harmonic transition-state theory on optB88-vdW//rev-vdW-DF2 run on Rh(acac)3* -> Rh(CH3C(O)CHC(CH2)O)(acac)2* + H* on Rh(211), O precoverage 5.6 per nm², 1.78 nm² cell, acac: acetylacetonate (remark: the same calculation in rev-vdW-DF2 missed its lab check on clean surfaces' barriers; any barrier to entering the layer is left out; may be too fast, as any rise to the separated fragments isn't counted) finished: log10 of the reaction probability per collision from the gas (300 °C, if the layer doesn't block it) = 0.0
harmonic transition-state theory on RPBE//rev-vdW-DF2 run on loss of one Cl atom from adsorbed RuCl2(CO)3 to the Ru(0001) surface, leaving RuCl(CO)3* and Cl*, at a boron precoverage of 23.6 atoms per nm², slab cell with a surface area of 1.02 nm² (remark: the layer has a lower arrangement that the search missed; the saddle has no imaginary mode on a rigid slab; the search may have missed a lower arrangement of the layer; may be too fast, as any rise to the separated fragments isn't counted; further bonds break past the saddle) finished: log10 of the reaction probability per collision from the gas (300 °C) = 0.0
harmonic transition-state theory on rev-vdW-DF2 run on the reaction Mo(C6H6)2* → Mo(cyclo[CCHCHCHCHCH])(C6H6)* + H* on Mo(321) precovered with 10.8 NH per nm², 1.67 nm² cell (remark: this method missed its lab check on clean surfaces' barriers; may be too fast, as any rise to the separated fragments isn't counted) finished: log10 of the reaction probability per collision from the gas (300 °C, if the layer doesn't block it) = -3.9